Simulation summary

| Compound | Symmetry | System | measured | Functional | Theoretical band gap Eg [eV] |
|---|---|---|---|---|---|
| monoclinic nickel diphosphide | - | - | band gap = 0.5 eV (monoclinic, polycrystal, thermal gap extrapolated to 0 K, resistivity vs temperature) | DFT-HSE06 | 1.40 |
| Hf2CuAg | Cmm2, orthorhombic | - | - | DFT (LDA) | 0.00 |
| NiPtAg2O4 | P2/m, monoclinic | uniaxial strain ∥ [010]: -1.5% | - | DFT-HSE06 | 1.86 |
| PdPbF6 | R-3, rhombohedral | +2% biaxial (0001) strain at constant perpendicular cell length | - | evGW0@r2SCAN | 5.04 |
| YAlN2 | P3m1, trigonal | - | - | DFT-PBEsol | 1.76 |
| thortveitite-type scandium pyrogermanate | - | - | - | DFT-HSE06 | 6.36 |
| Zr3HfN2 | Amm2, orthorhombic | with the lattice vectors of Zr3TiN2 | - | DFT-HSE06 | 0.00 |
| InAl5As3P3 | P3m1, trigonal | - | - | DFT-r2SCAN | 0.99 |
| In2Te | C2/m, monoclinic | - | - | SOGGA | 0.00 |
| Hg3GeO4 | P1, triclinic | - | - | r2SCAN+D3(BJ) | 2.23 |
| rhombohedral perovskite potassium niobate | - | - | - | LAK | 2.90 |
| Cr2AlB | P6_3/mmc, hexagonal | +1.6% [11-20] uniaxial strain, lateral dimensions fixed | - | r2SCAN+rVV10 | 0.00 |